Simulation summary

Q: What does DFT-HSE06 give for a Si dangling bond (backed by three Si, a model of the Pb1 centre) with added F near the interface of SiO$_2$ on Si(001) (0.7 angstroms inside the silicon from interface 2) (remark: one site in one model; the site was built around H, so may be tight; a lower structure may be missing; not checked against measurements)?
A: The binding energy with respect to atomic F (positive = exothermic binding), q = 0 → 0 is 5.63 eV, the E$_{bind}$ (isolated F atom reference, E$_F$ = E$_{VBM}$(Si), > 0 if bound) is 5.63 eV, the binding energy E$_b$ with respect to a free F atom (E$_F$ at Si mid-gap, E$_b$ > 0 if bound) is 5.63 eV and the F binding energy with respect to the isolated atom, Fermi energy at the conduction-band edge of Si (positive if binding is favourable) is 5.45 eV.

Task: estimate the DFT-r2SCAN result for an O vacancy with added F near the interface of amorphous SiO2 on amorphous InGaZnO4 (0.7 Å into the amorphous InGaZnO4 from interface 2) (remark: one site in one model; not checked against measurements).
Answer: binding energy with respect to atomic F (positive = exothermic binding), q = +1 → +1 7.31 eV